First-principles data

## Li2Pb2Te3 (Pnma)
r2SCAN+rVV10 results
theoretical density: 6.34 g/cm^3
E_coh: 3.09 eV/atom

## CsBeI3 (Immm)
r2SCAN+rVV10 results
theoretical density: 4.37 g/cm^3
energy above the lowest-energy combination of other phases: -5 meV/atom
E_coh: 2.95 eV/atom

## Mg3Ir2H6 (P-3m1)
DFT-r2SCAN results
theoretical density: 7.57 g/cm^3
E_coh: 3.52 eV/atom

## Y2CBr2 (R-3m)
rev-vdW-DF2 results
theoretical density: 4.92 g/cm^3
energy above the lowest-energy combination of other phases: -40 meV/atom